{"compound": "Al₃Cu₂NiScY₂", "space_group": "Amm2, no. 38", "method": "SevenNet-l3i5 (machine-learned potential)", "bulk modulus [GPa]": 86}
{"compound": "Yb2ScInO", "space_group": "P4/mmm", "method": "HSE06 hybrid DFT", "density of states within about 0.2 eV of the Fermi level [states/eV per atom]": 0.204}
{"compound": "VZr₂CN₂", "space_group": "Cm, no. 8", "method": "DFT-LDA", "remark": "doubtful: it includes the strain energy of another functional's geometry", "energy of formation [eV per atom]": -1.12}
{"compound": "Rh₂Re", "space_group": "Cmcm, no. 63", "system": "under 7.5 GPa", "method": "HSE06 hybrid DFT", "volume [Å³ per atom]": 13.4}
{"compound": "tetragonal scheelite VBiO₄", "system": "under biaxial strain of +3% in the (110) plane", "method": "r2SCAN+rVV10", "calculated smallest direct gap [eV]": 2.583}
{"compound": "Mg₂CaH₆", "space_group": "P4/mmm, no. 123", "method": "r2SCAN meta-GGA", "static permittivity": 12.4}
{"compound": "Ba3Hf2O7", "space_group": "I4/mmm", "method": "WC", "volume [Å³ per atom]": 15.6}
{"compound": "AlWN3", "space_group": "Ama2", "method": "r2SCAN meta-GGA", "energy of formation [eV per atom]": -0.65}
{"compound": "InCu3O2", "space_group": "P2", "method": "r2SCAN meta-GGA", "lattice constant a [Å]": 4.658, "lattice constant b [Å]": 4.288, "lattice constant c [Å]": 9.468, "density [g/cm³]": 6.070, "mean distance to the nearest neighbour [Å]": 1.912, "β of the conventional cell [°]": 102.5}
{"compound": "ordered Ge₀.₅Si₀.₅", "space_group": "P4/nmm, no. 129", "system": "at the lattice parameters of PdSi", "method": "GGA-PBEsol", "mean distance to the nearest neighbour [Å]": 2.467, "mean distance from the Ge site to its 6 nearest neighbours [Å]": 2.481}
{"compound": "AlCuW₂", "space_group": "Pmmm, no. 47", "method": "r2SCAN+SOC", "energy of formation [eV per atom]": 0.19}
{"compound": "wolframite-type VInO₄", "space_group": "P2/c, no. 13", "system": "under biaxial strain of -1.5% in the (001) plane", "method": "BEEF-vdW", "energy relative to the unstrained cell [meV/atom]": 4.342, "mean in-plane stress, positive in tension [GPa]": -3.815}
{"compound": "PdZr₆Si₂", "space_group": "P-62m, no. 189", "method": "r2SCAN meta-GGA", "energy of formation [eV per atom]": -0.63}
{"compound": "Al₄CO₄", "space_group": "Cmc2₁, no. 36", "system": "under uniaxial strain of +2% in the [010] direction", "method": "GGA-PBEsol", "static permittivity": 6.3}
{"compound": "AlGa₂PAs₂", "space_group": "P3m1, no. 156", "system": "under biaxial strain of -0.75% in the (0001) plane", "method": "r2SCAN meta-GGA", "remark": "without LO-TO splitting", "top optical phonon [cm⁻¹]": 424}
{"compound": "Sn3SSe5", "space_group": "P3m1", "method": "HSE06+D3(BJ)", "volume [Å³ per atom]": 24.1}